Q: What does DFT (r2SCAN) give for a Zn atom (bonded to 3 O and 1 H; to 4 O without the defect; 1.67 Å from the defect) at interstitial H (charge -1; as H on metal; nearest metals Zn at 1.6 Å, Zn at 1.7 Å, Zn at 2.9 Å, Zn at 3.2 Å and Zn at 3.2 Å) in amorphous oxide of In and Zn in the atomic ratio 1:5 (remark: not checked against measurements; a learned potential made the glass; usually not the lowest form at this charge; includes a lasting rearrangement of the glass; without the cell's charged background, about 0.2 eV higher per unit of positive charge; with the core hole its sign may differ)?
A: The initial-state contribution to the Zn 1s binding energy shift from the average over Zn atoms in the defect-free film is 0.54 eV and the initial-state Zn 1s core-level binding energy shift relative to the same atom in the defect-free structure is 0.23 eV.

Task: estimate the DFT (r2SCAN) result for a Zn atom (with a share of the trapped electrons; neighbours O at 1.94 and 1.97 Å; nearest metal Zn at 2.37 Å; 2.89 Å from the defect) at interstitial H (charge -1; as a hydroxyl; nearest metals Ga at 2.4 Å, Zn at 2.4 Å, Zn at 2.5 Å, Zn at 2.6 Å and Zn at 2.7 Å) in amorphous Ga-Zn oxide (Ga:Zn = 1:2) (remark: not checked against measurements; a learned potential made the glass; metals trap two of the electrons, and in HSE06 such forms are almost never as stable as charge +1; without the cell's charged background, about 0.2 eV higher per unit of positive charge; with the core hole its sign may differ).
Answer: initial-state contribution to the Zn 1s binding energy shift from the average over Zn atoms in the defect-free film 0.77 eV and initial-state Zn 1s core-level binding energy shift relative to the same atom in the defect-free structure 0.26 eV